First-principles data

At the r2SCAN+rVV10 level, a neutral As atom on N's site in AlN(101̄0) clean surface (1.23 nm² slab cell) (remark: includes a rearrangement of the surface) shows a Bader charge of the As atom in the third atomic layer of -2.30 e.